Computed values

Q: What does binary-encounter-Bethe (BEB) theory on Hartree-Fock orbitals with an ωB97M-V threshold give for gaseous GeH(NMe2) (name: (dimethylamido)hydridogermanium) (remark: not checked against measurements)?
A: The rate coefficient for ionization by electron impact (Maxwell–Boltzmann distribution, k_BT_e = 2 eV) is 5.7e-16 m³/s, the rate coefficient for ionization by electron impact (Maxwell–Boltzmann distribution, k_BT_e = 3 eV) is 3.7e-15 m³/s, the rate coefficient for ionization by electron impact (Maxwell–Boltzmann distribution, k_BT_e = 5 eV) is 2e-14 m³/s and the rate coefficient for ionization by electron impact (Maxwell–Boltzmann distribution, k_BT_e = 10 eV) is 9.1e-14 m³/s.

Q: What does HSE06 on r²SCAN geometries give for an O atom (bonded to 3 In; 2.59 Å from the defect) at an O vacancy (charge +2; the missing O was bonded to 3 In and 1 Ga; nearest metals In at 2.2 Å, In at 2.4 Å, Ga at 2.6 Å, In at 2.8 Å and In at 3.8 Å) in amorphous In-Ga-Zn oxide (In:Ga:Zn = 4:1:1) (remark: such values missed their lab check; a learned potential made the glass; the sign means little, as η is near 1)?
A: The ¹⁷O C_Q is 5.29 MHz.

Task: estimate the r²SCAN+rVV10 result for zinc blende GaN with Zr on 18.8% of the cation sites and compensating vacancies on 6.25% of the cation sites (stress-free, one quasi-random Ga36Zr9N48 cell).
Answer: effective CN of Ga 4.0, mean bond length of gallium atoms 1.949 Å, effective CN of Zr 4.0, mean bond length of zirconium atoms 2.085 Å, effective CN of N 3.6 and mean bond length of nitrogen atoms 1.968 Å

Task: estimate the rev-vdW-DF2 result for WOCl2 adspecies on the Si termination of tetragonal WSi2(112) (remark: some starts fell apart, so it may be short-lived).
Answer: shortest W–Si bond length between adsorbate and surface 2.48 Å, shortest adsorbate-surface W-W bond length 3.07 Å, shortest Cl–Si bond length between adsorbate and surface 2.25 Å, shortest O–Si bond length between adsorbate and surface 1.67 Å, shortest O–W bond length between adsorbate and surface 2.33 Å and length of the longest W-Cl bond within the adsorbed species 2.56 Å

Q: What does transition-state theory on optB88-vdW//r²SCAN+rVV10 give for dicarbonyl(cyclopentadienyl)cobalt adsorbed on a-Al2O3 (7.2 OH/nm²) (1.11 nm² surface unit cell, gas-phase pressure of 10 Pa) (remark: not checked against measurements; includes a surface proton's move; one patch of a glass that a learned potential made; the slab has a lower form)?
A: The log10 θeq of the intact molecule at 250 °C, neglecting reactions is -5.7.

Task: estimate the r²SCAN+rVV10 result for a shorted capacitor of wurtzite Al0.67Sc0.33N (0001) between C-ended TiC(111) electrodes (8 cation planes thick, ordered alloy with zigzag chains of the rarer cation, rock-salt TiC strained to fit the film, single domain) (remark: this method missed its lab check; the electrode is strained by up to 7.1%; an electrode reconstructed; an interface reacted; a band edge is near the Fermi level in r2SCAN+rVV10, so carriers may spill into the film; includes any change in the interface's bonding).
Answer: change in the interfacial barrier EC − EF on ferroelectric switching (P away from minus toward the electrode) 1.52 eV, change in electron Schottky barrier height on polarization reversal, scaled to a thick film (P away from minus toward the electrode) 1.75 eV and effective charge-screening length l_eff 0.073 Å

Task: estimate the r2SCAN result for crystalline germanium (Fd-3m) doped to 1.4×10²¹ cm⁻³ with substitutional aluminum (3.12 atomic percent) (periodically repeated neutral dopants, lattice constants fixed at the undoped r2SCAN values, no SOC, L-point conduction band edge) (remark: the same calculation in HSE06 missed its lab check; the band edge that is followed isn't the host's outermost in this method).
Answer: theoretical Δ(EC − EV) on doping for the host-like band edges 0.005 eV

Q: What does PBEsol on HSE06 geometries give for an In(Si) center in 4H-SiC (4H polytype, charge 0, spin 1/2, on the hexagonal site of Si, about C1 symmetry, nucleus: C with 4 Si at 1.89 to 1.90 Å, 2.89 Å from the atom with the most spin)?
A: The isotropic ¹³C hyperfine coupling constant is 6.33 MHz, the b(¹³C) (where A∥ = a + 2b) is 8.75 MHz and the integrated spin magnetization in the atom's Voronoi volume is 0.080 electrons.

Task: estimate the ωB97X-D3(BJ) result for gaseous InHCl⁻ (singlet, anion of: chlorohydridoindium).
Answer: harmonic frequency 1 of 3 (lowest to highest) 227 cm⁻¹, harmonic frequency 2 of 3 (lowest to highest) 496 cm⁻¹ and harmonic frequency 3 of 3 (lowest to highest) 1272 cm⁻¹

Task: estimate the HISS result for a Fe(i) center in β-Si3N4 (total magnetic moment 4 μB for q = +2 and 3 μB for q = +1).
Answer: ΔQ (+2/+1) 0.79 amu^½ Å and peak atomic displacement for the +2/+1 charge-state pair 0.06 Å

Task: estimate the LDA on r²SCAN+rVV10 geometries result for a free-standing Hf0.5Zr0.5O2 slab (parent phase: polar orthorhombic Pca21, orientation: (001), cation layers: 4) (polar axis [001], Hf planes alternating with Zr planes, 1×2 cell, 1 × (O²⁻ adsorbed on the + face, O²⁻ removed from the − face) per 53 Å² cell) (remark: not checked against measurements; it may have no barrier to the lower form; only metastable).
Answer: E_surf (mean of both faces) 2.12 J/m2, energy with respect to the bulk monoclinic (P21/c) phase 917.8 meV per cation and vacuum level difference between the polar faces (positive minus negative) 0.65 eV

Task: estimate the r²SCAN+rVV10 result for the etch step *MoI2 + *I → MoI3(g) (the Mo is an adatom, and takes I from the terrace) on Mo(110) with 0.9 I/nm² on the terrace (1.12 nm^2 surface supercell) (remark: not checked against measurements; the open-shell product is less sure).
Answer: Ea,overall (largest rise from any state to a later one, incl. desorption) 7.63 eV

Q: What does PBEsol give for Ga2PdLu (space group Cmcm, #63) (crystal structure from r2SCAN, cell edges a, c, b in order of increasing length)?
A: The G/A (ballistic) across (111) is 0.514 ×10¹⁵ S/m².

Q: What does transition-state theory on r²SCAN+rVV10 give for the reaction SiHCl3(g) → SiCl3* + H* (dissociative adsorption) at two neighbouring top atoms (bare Si and bare Si) on otherwise H-terminated Si(111) (periodic surface cell, 1.15 nm²) (remark: this method missed its lab check on barriers)?
A: The log rate (base 10, s⁻¹ per free site) with the gas at 1 Torr as the initial state, at 400 °C is 2.4, the log rate (base 10, s⁻¹ per free site) with the gas at 1 Torr as the initial state, at 600 °C is 2.4, the log rate (base 10, s⁻¹ per free site) with the gas at 1 Torr as the initial state, at 800 °C is 2.4, the log rate (base 10, s⁻¹ per free site) with the gas at 1 Torr as the initial state, at 1000 °C is 2.4, the log10 k (s⁻¹) for barrier crossing from the adsorbed state, 400 °C is 11.1 and the log10 k (s⁻¹) for barrier crossing from the adsorbed state, 600 °C is 11.4.

Q: What does transition-state theory on optB88-vdW//r²SCAN+rVV10 give for the reaction Hacac → acac* + H* (by O-H scission; Hacac = acetylacetone (enol)) on a-HfO2 (6.7 OH/nm²) (1.19 nm² surface unit cell, gas-phase pressure of 10 Pa) (remark: r2SCAN+rVV10 missed its lab check on sticking probabilities; one patch of a glass that a learned potential made; with estimated vibrations)?
A: The base-10 logarithm of the unimolecular rate constant from the adsorbed state in s⁻¹ at 250 °C is 10.5.

Task: estimate the r2SCAN result for a recoiling Al atom in AlN (space group P63mc) (wurtzite structure, bonded to 4 N, 192-atom cell at 0 K, kicked along [-0.7 1 -0.3 0.12], 50° from pointing at a bonded neighbour, on a line that passes 0.8 Å from the Al atom 3.0 Å ahead, one trajectory after a recoil of 39.1 eV) (remark: not checked against measurements).
Answer: stored energy of the relaxed damage 11.65 eV